[HSE06 ΔSCF on r²SCAN+rVV10 geometries] Si(100)-(2×1), with one F on each dimer atom, N atom (bonded to 2 C and Zr, and to Si of the surface) of intact adsorbed Zr(NMe2)4, coverage 0.85 per nm² (remark: not checked against measurements; at best metastable, as a reacted form is lower): core-level N 1s binding-energy shift (relative to N bonded to 2 C and Zr in gaseous Zr(NMe2)4) = 2.23 eV
[r²SCAN] h-BN (space group P63/mmc), C on B's site next to a vacancy of N, at the measured lattice, charge 0 (remark: such values missed their lab check, which had only other elements): initial-state B 1s binding-energy shift from the perfect crystal (one atom 1.9 Å from the defect's centre, the lower in value of 2 sorts there) = 0.36 eV, initial-state B 1s binding-energy shift from the perfect crystal (one atom 1.9 Å from the defect's centre, the higher in value of 2 sorts there) = 0.44 eV, initial-state B 1s binding-energy shift from the perfect crystal (mean over 2 atoms 2.5 Å from the defect's centre) = 0.33 eV, initial-state B 1s binding-energy shift from the perfect crystal (one atom 3.1 Å from the defect's centre) = 0.18 eV, initial-state B 1s binding-energy shift from the perfect crystal (one atom 3.2 Å from the defect's centre) = 0.17 eV, initial-state B 1s binding-energy shift from the perfect crystal (one atom 3.8 Å from the defect's centre) = -0.41 eV
[r²SCAN] A-type lanthanum oxide, H interstitial defect paired with a Si substitutional on La, charge 0, atom: O with 5 La at 2.40 to 2.83 Å, 3.7 Å from the defect: Bader charge of O (ground state) = -1.40 e, change in the Bader charge of O (from the perfect crystal) = 0.04 e
[r²SCAN ΔSCF] ordered Hf0.5Zr0.5O2 (space group Pc), Sr substitutional on Hf paired with an Al substitutional on Hf, polar orthorhombic phase, Hf and Zr in alternate (001) planes, charge -3, atom: Al with 5 O at 1.82 to 2.18 Å, part of the defect (remark: such values missed their lab check, which had only other elements): core-level Al 2p binding-energy shift (relative to Al on Hf's site at charge -1) = -0.48 eV, initial-state part of the Al 2p shift (relative to Al on Hf's site at charge -1) = -0.52 eV, final-state (screening) part of the Al 2p shift (relative to Al on Hf's site at charge -1) = 0.04 eV
[HSE06 on r²SCAN geometries] a-GaZnO (Ga:Zn = 1:5), Ga atom (bonded to 4 O; 3.84 Å from the defect) at interstitial H (charge +1; as a hydroxyl; nearest metals Zn at 2.5 Å, Zn at 2.6 Å, Zn at 2.6 Å, Zn at 2.7 Å and Zn at 2.7 Å) (remark: such values missed their lab check; a learned potential made the glass; includes a lasting rearrangement of the glass): quadrupole coupling C_Q of ⁷¹Ga = 13.5 MHz
[ωB97X-D3(BJ)] reactant-side complex (gas-phase protolysis, Hf(OH)F3 + H2O → Hf(OH)2F2 + HF), S = 0: H-F distance (bond that the reaction forms) = 2.43 Å, H-F Mayer bond order (bond that the reaction forms) = 0.00
[r²SCAN+rVV10] alpha-cristobalite SiO2 (101) surface carrying 4.9 × 10¹⁴ single silanols/cm², band of the symmetric C-H stretch of CH2 bonded to C and Zn (one mode per cell) at the reacting site after the step O-SiMe3* + ZnEt2 → O-ZnEt* + SiMe3Et (earlier: SiMe3(NMe2) binds at O-H and loses NMe2 as HNMe2), slab model with a cell area of 1.6 nm² (remark: the product may have lower forms): mean length of the stretching bonds = 1.099 Å, Cartesian force constant between the bond's two atoms (along the bond) = 28.5 eV/Å²
[HSE06 on r²SCAN geometries] amorphous In-Ga oxide (In:Ga = 2:1), O atom (bonded to 3 In and 1 Ga; 3.74 Å from the defect) at an O vacancy (charge +2; the missing O was bonded to 4 In; nearest metals In at 1.8 Å, In at 2.3 Å, In at 2.5 Å, In at 2.8 Å and Ga at 3.5 Å) (remark: such values missed their lab check; a learned potential made the glass; includes a lasting rearrangement of the glass): quadrupole coupling C_Q of ¹⁷O = 3.21 MHz
[r²SCAN+rVV10 + harmonic transition-state theory on rescaled rev-vdW-DF2 geometries and vibrations] outward diffusion of H at the N-terminated ε-TaN(10-11) surface, the most weakly bound atom of an adsorbed layer of 9.5 H atoms/nm² (8 per cell), with the others left on the surface, from its most stable site 2.15 to 4.3 Å deep to that up to 2.15 Å deep, no tunneling (remark: not checked against measurements): log10 of the rate constant in s⁻¹ (200 °C) = -10.4, log10 of the rate constant in s⁻¹ (300 °C) = -6.3, log10 of the rate constant in s⁻¹ (400 °C) = -3.3
[r²SCAN] bixbyite indium oxide, O self-interstitial paired with a Ti substitutional on In, C1-symmetric defect with net charge -1: bond length O-Ti (at the defect) = 1.787 Å, net spin moment = 0 μB
[r²SCAN] amorphous indium gallium zinc oxide with an atomic ratio of In:Ga:Zn = 5:1:6, O atom (bonded to 1 In and 3 Zn; to 1 In and 2 Zn without the defect; 2.71 Å from the defect) at interstitial H (charge -1; as a hydroxyl; nearest metals Zn at 2.3 Å, Zn at 2.4 Å, Zn at 2.5 Å, In at 2.5 Å and Zn at 2.8 Å) (remark: such values missed their lab check; a learned potential made the glass; it may ionize in a larger cell; metals trap two of the electrons, and in HSE06 such forms are almost never as stable as charge +1): quadrupole coupling C_Q of ¹⁷O = -2.47 MHz, field-gradient asymmetry η = 0.38
[PBE0-D3(BJ)//ωB97X-D3(BJ)] reactant complex of the gas-phase reaction MoCp2 + cyclo[NHSiH2NHSiH2] → MoH(cyclo[NSiH2NHSiH2])Cp2, triplet; second reactant: a molecular model of a silazane ring of two Si; surface modeled: silicon nitride (remark: not checked against measurements; a structure keeps a stray imaginary mode): enthalpy at 298 K relative to the separated reactants = -22.7 kJ/mol
[r²SCAN] a-GaZnO (Ga:Zn = 5:1), O atom (bonded to 3 Ga; to 2 Ga without the defect; 3.96 Å from the defect) at interstitial H (charge -1; as a hydroxyl; nearest metals Ga at 2.2 Å, Zn at 2.5 Å, Ga at 2.5 Å, Ga at 2.7 Å and Ga at 3.1 Å) (remark: such values missed their lab check; a learned potential made the glass; metals trap two of the electrons; includes a lasting rearrangement of the glass): quadrupole coupling C_Q of ¹⁷O = 5.22 MHz, field-gradient asymmetry η = 0.45
[rev-vdW-DF2 on r²SCAN+rVV10 geometries] vitreous GeSe, reaction Ge-Ge + H2S → Ge-SH + H-Ge of one molecule with one Ge-Ge bond, one typical bond, r = 2.72 Å, attacked Ge with CN_Se = 2 and CN_Ge = 1, leaving Ge with CN_Se = 2 and CN_Ge = 2, leaving-atom angles to the bond 114°/115°/127° (remark: barely checked against measurements; a learned potential made the glass; probably about 0.2 eV too low, to judge by coupled cluster on molecules; includes a lasting rearrangement of the glass): transition-state energy (relative to the free gas and the empty glass) = 1.10 eV
[TASK] interstitial sodium near the interface of SiO2 on Si3N4, 4.4 Å deep in the amorphous Si3N4 measured from interface #2, number of N bonds 4 for charge +1 e and 4 for charge -1 e (remark: one site in one model; a metastable level in HSE06; the same calculation in HSE06 missed its lab check): transition level above valence band of amorphous Si3N4 (+1/0) = 2.55 eV, transition level above valence band of amorphous Si3N4 (0/-1) = 1.00 eV
[ωB97M-V/SMD//B3LYP-D4 with no outer waters] aqueous conversion of [Fe(C4H5O6)(H2O)4]⁺ (octahedral, quintet, ligand bound by 1 alcohol OH and 1 carboxyl O, protonated at alcohol O, carboxyl O and coordinated alcohol O) to [Fe(C4H5O6)(H2O)3]⁺ (octahedral, quintet, ligand bound by 1 alcohol OH and 2 carboxyl O, protonated at alcohol O, carboxyl O and coordinated alcohol O), balanced by liquid water; ligand, in any protonation state: L-tartrate (remark: not checked against measurements): standard Gibbs energy change at 25 °C = 8.8 kJ/mol